PBE+D3(BJ) gives ordered GaSe0.75S0.25 in P3m1 (-1.2% isotropic strain within the (0001) plane) a lattice constant a of 3.684 angstrom, a c-axis lattice parameter of 15.84 angstrom, a density of 4.887 g cm⁻³, an average nearest-neighbor distance of 2.427 angstrom, a d_min(Ga–first shell) of 2.370 angstrom and a longest Ga–X distance (X = first-shell neighbor) of 2.452 angstrom.
r2SCAN+SOC predicts that NbWMo2S8 in Imm2 (remark: doubtful: it includes the strain energy of another functional's geometry) has a formation enthalpy of -1.0 eV per atom.